DFT (r2SCAN) run on Ru3Pt electrode on Al2O3 (remark: a learned potential made the glass; this method failed a lab check: effective work function on HfO₂) finished: effective work function = 4.88 eV
r2SCAN+rVV10 with HSE06 band edges run on bct In(101) contact to cubic HgF2(111) (remark: this method failed a lab check: a barrier's change between two metals on one substrate) finished: Schottky barrier height for electrons = -0.240 eV, Schottky barrier height for holes = 2.73 eV
r2SCAN+rVV10 run on cubic GaAs(110) with a cubic KBr(110) overlayer finished: work per unit area to separate the interface into two free surfaces = 0.239 J m⁻², minimum atom–atom distance between film and substrate = 2.56 angstrom, dipole potential step across the interface = -1.15 eV
DFT (r2SCAN) run on Al0.9Zr0.1O0.94N0.4 deposited on 4H-SiC (remark: a learned potential made the glass) finished: dielectric layer mass density = 3.29 g/cc, high-frequency dielectric constant of the insulator = 3.46
r2SCAN+rVV10 with HSE06 band edges run on orthorhombic Cu3Sn(021) contact to hexagonal Li3As(0001) (remark: this method failed a lab check: a barrier's change between two metals on one substrate) finished: Schottky barrier height for electrons = 0.478 eV, Schottky barrier height for holes = 0.604 eV
r2SCAN+rVV10 run on B1 MgO(100) with a cubic VN(100) overlayer, fit 2 (remark: this method failed a lab check: work of separation) finished: work per unit area to separate the interface into two free surfaces = 0.632 J m⁻²
HSE06+SOC run on In0.1875Ga0.8125N/Al0.875Ga0.125N on Al0.1875Ga0.8125N(0001) finished: conduction band offset ΔEc (positive if lower in In0.1875Ga0.8125N) = 1.69 eV, computed bandgap of In0.1875Ga0.8125N = 2.39 eV, computed bandgap of Al0.875Ga0.125N = 4.90 eV
r2SCAN+rVV10 with HSE06 band edges run on Tl(0001)/monolayer GaS (remark: this method failed a lab check: a barrier's change between two contacts, against spectra) finished: Schottky barrier height for electrons = 0.314 eV, Schottky barrier height for holes = 2.96 eV
r2SCAN+rVV10 run on Pnma Co2Si(101) on F-43m AlSb(111)A, fit 3 finished: minimum atom–atom distance between film and substrate = 2.31 angstrom, dipole potential step across the interface = 0.883 eV
DFT (r2SCAN) run on ordered CaSn0.75Ge0.25 (Pmm2, no. 25), (111) slab finished: surface energy = 0.6 J m⁻²
DFT (r2SCAN) run on Co2DySi2 (I4/mmm, no. 139) finished: modulus of rigidity (G) = 110 GPa, Young's modulus (Y) = 268 GPa
r2SCAN+rVV10 with HSE06 band edges run on V(110) bonded to ZrO2(110) (polar orthorhombic hafnia type) finished: Schottky barrier height for electrons = 1.14 eV